PBE+D3(BJ) predicts that ordered W0.5Mo0.5S2 in #8 has a calculated smallest direct gap of 1.574 eV. Measurements on W0.5Mo0.5S2 (alloy, P63/mmc) find a smallest direct gap of 1.86 eV (300 K, A exciton transition energy, exciton binding not added).